Si vacancy near the interface of SiO2 on the (0001) and (000-1) faces of 4H-SiC, 0.7 Å into the 4H-SiC from interface 1, the Si face, (0001), of 4H-SiC against SiO2, at a site bonded to 3 C + 1 O
functional: TASK
remark: one site in one model; the defect moves or rebonds away from this site; includes a wider rearrangement of the stack; the same calculation in HSE06 missed its lab check
transition level above valence band of 4H-SiC (+2/+1): 0.52 eV
transition level above valence band of 4H-SiC (+1/0): 1.98 eV